DFT results

r2SCAN+rVV10 gives RbTlNpBr6 (P-31c) an effective density of valence states at 300 K of 4.8e+20 per cm³, a distance to the next valence band of its spin of 0.00 eV and a distance to the valence top of the other spin of 0.17 eV. DFT (r2SCAN) gives LiCmCl4 (I41/a) an effective density of valence states at 300 K of 2.6e+20 per cm³, a distance to the next valence band of its spin of 0.00 eV and a distance to the valence top of the other spin of 0.15 eV. r2SCAN+U gives MgNi2O4 (I41/amd) an effective density of valence states at 300 K of 3e+19 per cm³, a distance to the next valence band of its spin of 0.24 eV and a distance to the valence top of the other spin of 1.07 eV. r2SCAN+U predicts that NiTi2O2(PO4)2 (P21/c) has an effective density of valence states at 300 K of 1e+20 per cm³, a distance to the next valence band of its spin of 0.00 eV and a distance to the valence top of the other spin of 0.25 eV. r2SCAN+U predicts that NiNpMoO6 (P-31c) has an effective density of valence states at 300 K of 1.5e+20 per cm³, a distance to the next valence band of its spin of 0.01 eV and a distance to the valence top of the other spin of 0.91 eV. DFT (r2SCAN) predicts that K2TlPu3O12 (R-3m) has an effective density of valence states at 300 K of 9.3e+19 per cm³, a distance to the next valence band of its spin of 0.08 eV and a distance to the valence top of the other spin of 0.05 eV. DFT (r2SCAN) predicts that BaPr2CuO5 (P4/mbm) has an effective density of valence states at 300 K of 6.4e+20 per cm³, a distance to the next valence band of its spin of 0.00 eV and a distance to the valence top of the other spin of 0.90 eV. r2SCAN+U predicts that h-YMO (P63cm) has an effective density of valence states at 300 K of 3.4e+20 per cm³, a distance to the next valence band of its spin of 0.00 eV and a distance to the valence top of the other spin of 0.47 eV. r2SCAN+rVV10 gives K3Y2UTe6 (C2/m) an effective density of valence states at 300 K of 4.7e+20 per cm³, a distance to the next valence band of its spin of 0.00 eV and a distance to the valence top of the other spin of 1.27 eV. DFT (r2SCAN) gives Tl2VSe2F (P21/m) an effective density of valence states at 300 K of 3.7e+19 per cm³, a distance to the next valence band of its spin of 0.14 eV and a distance to the valence top of the other spin of 0.28 eV. DFT (r2SCAN) gives K2BaPu3O12 (P-1) an effective density of valence states at 300 K of 8.3e+20 per cm³, a distance to the next valence band of its spin of 0.39 eV and a distance to the valence top of the other spin of 0.53 eV. DFT (r2SCAN) gives MgPuO4 (P21/c) an effective density of valence states at 300 K of 1.3e+20 per cm³, a distance to the next valence band of its spin of 0.06 eV and a distance to the valence top of the other spin of 0.89 eV. r2SCAN+U predicts that Cr2P4O13 (P21/c) has an effective density of valence states at 300 K of 6.5e+20 per cm³, a distance to the next valence band of its spin of 0.00 eV and a distance to the valence top of the other spin of 0.88 eV. DFT (r2SCAN) gives PdPtF6 (R-3) an effective density of valence states at 300 K of 2.2e+20 per cm³, a distance to the next valence band of its spin of 0.00 eV and a distance to the valence top of the other spin of 0.22 eV. DFT (r2SCAN) gives Am(IO3)3 (P21/c) an effective density of valence states at 300 K of 9.5e+20 per cm³, a distance to the next valence band of its spin of 0.00 eV and a distance to the valence top of the other spin of 1.89 eV. r2SCAN+U predicts that La3CoO6 (Cmc21) has an effective density of valence states at 300 K of 4.7e+20 per cm³, a distance to the next valence band of its spin of 0.00 eV and a distance to the valence top of the other spin of 0.24 eV. r2SCAN+rVV10 gives C10H18Cl3EuN2O5 (P-1) an effective density of valence states at 300 K of 5.6e+20 per cm³, a distance to the next valence band of its spin of 0.01 eV and a distance to the valence top of the other spin of 0.01 eV. DFT (r2SCAN) gives Gd2PuO6 (Immm) an effective density of valence states at 300 K of 6.1e+19 per cm³, a distance to the next valence band of its spin of 0.36 eV and a distance to the valence top of the other spin of 0.68 eV. r2SCAN+rVV10 predicts that Cm2Se2S (Cmcm) has an effective density of valence states at 300 K of 5.1e+18 per cm³, a distance to the next valence band of its spin of 0.39 eV and a distance to the valence top of the other spin of 0.43 eV. r2SCAN+U+rVV10 predicts that RbZn2MnCl8 (P-1) has an effective density of valence states at 300 K of 1.2e+20 per cm³, a distance to the next valence band of its spin of 0.09 eV and a distance to the valence top of the other spin of 0.09 eV. r2SCAN+rVV10 gives Cu5(NH3)4(CN)6 (P21/c) an effective density of valence states at 300 K of 4.2e+20 per cm³ and a distance to the next valence band of its spin of 0.00 eV. r2SCAN+U gives NaSrCrO4 (P21/m) an effective density of valence states at 300 K of 5.4e+20 per cm³, a distance to the next valence band of its spin of 0.00 eV and a distance to the valence top of the other spin of 2.14 eV. r2SCAN+U predicts that CuFe(PO4)2 (R3) has an effective density of valence states at 300 K of 3.3e+20 per cm³, a distance to the next valence band of its spin of 0.01 eV and a distance to the valence top of the other spin of 0.01 eV. DFT (r2SCAN) gives Cs4AmO6 (R-3c) an effective density of valence states at 300 K of 1.6e+20 per cm³, a distance to the next valence band of its spin of 0.10 eV and a distance to the valence top of the other spin of 0.02 eV.